According to r²SCAN, the (10-1) facet of Nb3N2 [C2/m] has a surface energy of 1.74 J/m². At the r²SCAN level, the (01-14) facet of Rh6NbMg5 [P-3m1] shows a surface energy of 1.87 J/m². At the r²SCAN level, the (110) surface of Sc3AlB [Pm-3m] shows a surface energy of 1.52 J/m². According to GGA-PBEsol, the (10-11) facet of AlB2-type Ni2Th (no spin) has a surface energy of 1.38 J/m². According to r²SCAN, the (001) surface of Fe6AlGe [P4/mmm] has a surface energy of 2.06 J/m². According to r²SCAN, the (001) facet of SrBaLi2H6 [P4/mmm] has a surface energy of 0.72 J/m². According to r²SCAN, the (10-13) facet of TaZr2B6 [P6/mmm] has a surface energy of 2.50 J/m². At the r²SCAN level, the (10-11) surface of Zr4AlC3 [P63/mmc] shows a surface energy of 2.10 J/m². At the r2SCAN+rVV10 level, the (101) facet of ZnCd2Te3 [Cc] shows a surface energy of 0.39 J/m². According to r²SCAN, the (0001) facet of In4Zr8CN3 [P-3m1] has a surface energy of 1.84 J/m². According to r²SCAN, the (100) facet of Sn7Ti3O20 [Cmmm] has a surface energy of 1.06 J/m². At the r²SCAN level, the (113) facet of Al2Pd3Hf3 [Cmcm] shows a surface energy of 1.70 J/m². At the r²SCAN level, the (100) facet of cubic Laves phase Pt2Sr shows a surface energy of 1.19 J/m². At the r2SCAN+rVV10 level, the (0001) surface of Ge2Se3 [P-31m] shows a surface energy of 0.12 J/m². At the r²SCAN level, the (001) facet of FeCa16Si7O32 [P1] shows a surface energy of 1.02 J/m². According to r²SCAN, the (001) surface of YMgCo2Ni2 [Imm2] has a surface energy of 1.80 J/m². According to r2SCAN+rVV10, the (11-26) facet of SnIn6Br8 [R-3] has a surface energy of 0.21 J/m². According to r2SCAN+rVV10, the (102) facet of orthorhombic Zn2BaAs2 has a surface energy of 0.85 J/m². According to r²SCAN, the (210) surface of Hf2ZrSi2 [P4/mbm] has a surface energy of 2.32 J/m². At the r2SCAN+rVV10 level, the (001) facet of Ni3W [Pmmn] (no spin) shows a surface energy of 2.89 J/m². According to r²SCAN, the (100) surface of Lu7Bi8AlO32 [C2] (remark: may be polar) has a surface energy of 1.25 J/m². According to r2SCAN+D4, the (11-20) surface of α-GeTe [R3m] has a surface energy of 0.47 J/m². At the r²SCAN level, the (0001) surface of Fe12GaSi3 [R-3m] shows a surface energy of 2.21 J/m². According to r²SCAN, the (001) facet of BiInPd6 [P4/mmm] has a surface energy of 1.38 J/m². According to r²SCAN, the (24-1) surface of Sc3SbS [C2/c] has a surface energy of 0.91 J/m². According to r²SCAN, the (100) facet of Nb4La6Sr5O24 [I41/a] has a surface energy of 1.02 J/m². According to r²SCAN, the (10-11) facet of Ag4Mg6La [P-6m2] has a surface energy of 0.95 J/m². At the r²SCAN level, the (120) facet of Pd3NiS4 [P42/m] (no spin) (remark: may be polar) shows a surface energy of 0.96 J/m². At the r²SCAN level, the (011) facet of double perovskite IrMgCa2O6 shows a surface energy of 1.37 J/m². At the LDA level, the (11-26) facet of Zr5Hf3N8 [R-3m] shows a surface energy of 2.61 J/m². According to r2SCAN+rVV10, the (010) facet of In2TeSe2 [Cc] has a surface energy of 0.45 J/m². According to r²SCAN, the (105) facet of Ni2PrSi2 [I4/mmm] (no spin) has a surface energy of 1.53 J/m².